Computed values

Within HSE06, Hg_{Ga} in InGaZnO4 (P2/m, #10) (no cation disorder, net spin moment per supercell 1 μB in charge state 0 and 0 μB in charge state -1) is found to have a (1-/0) charge transition level above the VBM of 1.20 eV and a (1-/0) charge transition level below the CBM of 1.82 eV.
Within dielectric-dependent range-separated hybrid r2SCAN, Bi substituting for Se in free-standing monolayer InSe (remark: such values missed their lab check) is found to have a (0/1+) charge transition level above the VBM of 0.44 eV, a (0/1+) charge transition level below the CBM of 2.74 eV, a position of the +1/0 defect transition level relative to E_vac of -6.50 eV, a (1-/0) charge transition level above the VBM of 1.46 eV, a (1-/0) charge transition level below the CBM of 1.72 eV and a position of the 0/-1 defect transition level relative to E_vac of -5.49 eV.